Calculated properties

Q: What does r2SCAN+rVV10 give for monoclinic Al2CaO4 [P21/m]?
A: The density is 3.66 g/cm³, the energy above competing phases is -16 meV/atom and the cohesive energy is 6.40 eV/atom.
In experiments on Al2CaO4 (orthorhombic), the density is 2.98 g/cm³ (single crystal).

Q: What does r²SCAN give for trigonal Te [P3121]?
A: The density is 5.82 g/cm³, the energy above competing phases is 0 meV/atom and the cohesive energy is 2.27 eV/atom.
Experimentally, it has a density of 6.25 g/cm³ (hexagonal chains, 298 K) and a cohesive energy of 197 kJ/mol (atomisation energy).

Q: What does r²SCAN give for trigonal Ba3Nb2O9Zr [P-3m1]?
A: The density is 6.52 g/cm³, the energy above competing phases is 13 meV/atom, the cohesive energy is 6.61 eV/atom and the states at Fermi level is 0.26 per eV per atom.

Q: What does r2SCAN+rVV10 give for β-BeLi2O4Si?
A: The density is 2.74 g/cm³, the energy above competing phases is -37 meV/atom and the cohesive energy is 5.79 eV/atom.
As measured, it has a density of 2.688 g/cm³ (liberite).

Task: estimate the r²SCAN result for rhombohedral F6KP [R-3].
Answer: density 2.95 g/cm³, energy above competing phases -194 meV/atom and cohesive energy 4.21 eV/atom
As measured, F6KP (phase not stated) has a density of 2.55 g/cm³ (298 K).

Task: estimate the r²SCAN result for tetragonal BiNi2Sc5 [I4/mcm] (non-spin-polarized).
Answer: density 5.60 g/cm³, cohesive energy 4.44 eV/atom and states at Fermi level 1.154 per eV per atom

Task: estimate the r²SCAN result for tetragonal Li4P3Sr [I4/mmm].
Answer: density 2.43 g/cm³, energy above competing phases 32 meV/atom and states at Fermi level 0.06 per eV per atom

Task: estimate the r²SCAN result for Mn6AlGe [C2/m].
Answer: density 6.33 g/cm³, energy above competing phases 5 meV/atom, cohesive energy 3.52 eV/atom and states at Fermi level 0.64 per eV per atom

Task: estimate the r²SCAN result for tetragonal Mn4P2Zr [P42/mnm].
Answer: density 6.71 g/cm³, energy above competing phases 39 meV/atom, cohesive energy 4.31 eV/atom and states at Fermi level 0.67 per eV per atom

Task: estimate the r²SCAN result for triclinic Li4Ni5O10 [P-1].
Answer: density 4.83 g/cm³, energy above competing phases 14 meV/atom and cohesive energy 4.52 eV/atom

Q: What does r²SCAN give for monoclinic CeNa2O3 [C2/c]?
A: The density is 4.55 g/cm³, the energy above competing phases is -75 meV/atom and the cohesive energy is 5.11 eV/atom.

Task: estimate the r²SCAN result for Sc3Se4 [Cmmm].
Answer: density 4.69 g/cm³, energy above competing phases -9 meV/atom, cohesive energy 5.13 eV/atom and states at Fermi level 0.29 per eV per atom

Q: What does r²SCAN give for monoclinic Ho2NiSi [P21/m]?
A: The density is 8.31 g/cm³, the energy above competing phases is 30 meV/atom and the states at Fermi level is 0.32 per eV per atom.

Q: What does r²SCAN give for YRhGe [Pnma]?
A: The density is 7.83 g/cm³, the energy above competing phases is -31 meV/atom, the cohesive energy is 5.53 eV/atom and the states at Fermi level is 0.40 per eV per atom.

Task: estimate the r²SCAN result for monoclinic Ga4NbO8 [C2/m].
Answer: density 5.56 g/cm³, energy above competing phases 32 meV/atom and cohesive energy 5.34 eV/atom

Q: What does r²SCAN give for orthorhombic CrO3Y?
A: The density is 5.75 g/cm³, the energy above competing phases is -58 meV/atom and the cohesive energy is 6.44 eV/atom.
In the lab, it shows a density of 5780 kg/m³.

Q: What does r²SCAN give for perovskite FeO3Sr?
A: The density is 5.66 g/cm³, the energy above competing phases is -16 meV/atom, the cohesive energy is 5.28 eV/atom and the states at Fermi level is 0.17 per eV per atom.
Experiment gives it a density of 5.488 g/cm³ (perovskite, from unit-cell volume).

Q: What does HSE06 give for cubic ordered GaAs0.875P0.125 [F-43m]?
A: The density is 5.11 g/cm³ and the energy above competing phases is 4 meV/atom.

Task: estimate the r2SCAN+rVV10 result for orthorhombic Ba2InS5Sb [Pnma].
Answer: density 4.44 g/cm³, energy above competing phases 39 meV/atom and cohesive energy 4.25 eV/atom

Q: What does r2SCAN+rVV10 give for orthorhombic In2O4Sr [Pnma]?
A: The density is 6.88 g/cm³, the energy above competing phases is -80 meV/atom and the cohesive energy is 4.98 eV/atom.

Q: What does r²SCAN give for orthorhombic C2MoTh [Pnma]?
A: The density is 10.28 g/cm³, the energy above competing phases is 12 meV/atom, the cohesive energy is 7.04 eV/atom and the states at Fermi level is 0.22 per eV per atom.

Task: estimate the r²SCAN result for tetragonal Ag4F5Li [I4].
Answer: density 6.94 g/cm³, energy above competing phases 20 meV/atom and cohesive energy 3.29 eV/atom

Q: What does r²SCAN give for tetragonal AsS3Sc4 [I4/mmm]?
A: The density is 3.94 g/cm³, the energy above competing phases is 9 meV/atom and the states at Fermi level is 0.45 per eV per atom.

Q: What does r²SCAN give for NbNi5 [F-43m]?
A: The density is 9.21 g/cm³, the energy above competing phases is 11 meV/atom, the cohesive energy is 5.13 eV/atom and the states at Fermi level is 0.59 per eV per atom.

Task: estimate the r2SCAN+rVV10 result for orthorhombic BaCdS2 [Pnma].
Answer: density 4.95 g/cm³, energy above competing phases 13 meV/atom and cohesive energy 4.05 eV/atom

Q: What does r²SCAN give for cubic Ga3MoRu4 [Im-3m]?
A: The density is 10.66 g/cm³, the energy above competing phases is 48 meV/atom, the cohesive energy is 5.21 eV/atom and the states at Fermi level is 0.55 per eV per atom.

Task: estimate the r²SCAN result for MoP4 [C2/c].
Answer: density 4.48 g/cm³, cohesive energy 4.23 eV/atom and states at Fermi level 0.06 per eV per atom

Task: estimate the r²SCAN result for orthorhombic ClNSi [Pca21].
Answer: density 2.37 g/cm³, energy above competing phases -19 meV/atom and cohesive energy 4.95 eV/atom

Task: estimate the r²SCAN result for Sc4TeS2 [Cmcm].
Answer: density 4.32 g/cm³, energy above competing phases 26 meV/atom, cohesive energy 5.06 eV/atom and states at Fermi level 0.60 per eV per atom

Q: What does r²SCAN give for trigonal LaNa3O3 [P-31m]?
A: The density is 3.88 g/cm³, the energy above competing phases is 131 meV/atom and the cohesive energy is 4.35 eV/atom.

Task: estimate the r²SCAN result for hexagonal Co2Ge [P63/mmc].
Answer: density 9.16 g/cm³, cohesive energy 4.38 eV/atom and states at Fermi level 0.621 per eV per atom
Experimentally, Co2Ge (P63/mmc) has a density of 8.91 g/cm³ (hexagonal, theoretical).

Q: What does r²SCAN give for CaNdNiO4 [I4mm]?
A: The density is 6.09 g/cm³, the energy above competing phases is 30 meV/atom and the states at Fermi level is 0.09 per eV per atom.